Calculated properties

## Mn3Pt (Pmmn, No. 59)
r2SCAN results
density of states at the Fermi level with spin-orbit coupling: 0.32 per eV per atom
E_coh with spin-orbit coupling: 4.19 eV atom⁻¹